Calculated properties

| Crystal | Case | Theory | Remark | Result |
|---|---|---|---|---|
| a-InGaZnO (In:Ga:Zn = 4:2:3) | H atom (neighbours In at 2.08 Å (which has 4 O), In at 2.13 Å (5 O), In at 2.15 Å (5 O); nearest O at 2.58 and 2.73 Å) at an O vacancy holding one H (charge 0; as H on metal; the missing O was bonded to 3 In; nearest metals In at 2.0 Å, In at 2.0 Å, In at 2.3 Å, Zn at 2.8 Å and Zn at 3.0 Å) | LAK on r2SCAN geometries | not checked against measurements; a learned potential made the glass; it may ionize in a larger cell; this form is never the stable one in HSE06 | ¹H isotropic hyperfine coupling constant 130 MHz; ¹H hyperfine coupling tensor principal component (smallest in magnitude) 126 MHz; ¹H HFCC (intermediate-magnitude principal component) 127 MHz; largest-magnitude eigenvalue of the ¹H hyperfine matrix 137 MHz |
| low-density amorphous InGaZnO4 (4.75 g/cm³) | H atom (neighbours Zn at 1.77 Å (which has 3 O), In at 1.88 Å (4 O); nearest O at 2.80 and 2.83 Å) at an O vacancy with one H 3.1 Å away (charge 0; as H on metal; the missing O was bonded to 1 In, 1 Ga and 1 Zn; the metals nearest to the vacant site are In at 1.7 Å, Zn at 2.2 Å, Zn at 3.2 Å, In at 3.4 Å and Ga at 3.4 Å) | r2SCAN meta-GGA | not checked against measurements; a learned potential made the glass; this form is never the stable one in HSE06 | ¹H isotropic hyperfine coupling constant 25.8 MHz; ¹H hyperfine coupling tensor principal component (smallest in magnitude) 24.1 MHz; ¹H HFCC (intermediate-magnitude principal component) 24.7 MHz; largest-magnitude eigenvalue of the ¹H hyperfine matrix 28.4 MHz |
| a-InGaZnO (In:Ga:Zn = 1:4:1) | H that isn't a hydroxyl's at an O vacancy holding one H (charge 0; with one electron trapped on metals) | HSE06 on r2SCAN geometries | not checked against measurements; a learned potential made the glass; such forms are almost never the stable ones; most sites may ionize in a larger cell; some sites aren't minima in HSE06; some sites have a separate and much higher structure than the next lower charge's | isotropic ¹H hyperfine coupling, mean over the 3 sites where it's bonded to 1 In and 1 Ga 50 MHz |
| amorphous Ga-Zn oxide (Ga:Zn = 1:5) | H atom (neighbours Zn at 1.65 Å (which has 2 O), Zn at 1.79 Å (3 O); nearest O at 2.67 and 2.68 Å) at an O vacancy holding one H (charge 0; as H on metal; the missing O was bonded to 1 Ga and 3 Zn; nearest metals Zn at 1.6 Å, Ga at 1.9 Å, Zn at 2.3 Å, Zn at 2.3 Å and Ga at 3.2 Å) | r2SCAN meta-GGA | not checked against measurements; a learned potential made the glass; it may ionize in a larger cell; this form is never the stable one in HSE06 | ¹H isotropic hyperfine coupling constant 210 MHz; ¹H hyperfine coupling tensor principal component (smallest in magnitude) 205 MHz; ¹H HFCC (intermediate-magnitude principal component) 207 MHz; largest-magnitude eigenvalue of the ¹H hyperfine matrix 216 MHz |